At the HISS level, an O vacancy with added NH near the a-SiO₂/a-InGaZnO₄ interface (6.4 Å into the a-InGaZnO₄ from interface 1) (remark: one site in one model; not checked against measurements) shows an energy released on binding a free NH radical (positive if bound), charge +1 throughout of 3.71 eV, an energy released on binding a free NH radical (positive if bound), charge 0 throughout of 4.89 eV and a NH binding energy referenced to the isolated radical (EF at the conduction band edge EC of amorphous InGaZnO₄, positive if favorable) of 4.89 eV.
At the HISS level, an O vacancy with added NH near the a-HfO₂/a-In₂O₃ interface (1.0 Å into the a-HfO₂ from interface 1) (remark: one site in one model; a lower structure may be missing; not checked against measurements) shows a NH binding energy referenced to the isolated radical (EF at the conduction band edge EC of amorphous In₂O₃, positive if favorable) of 4.13 eV.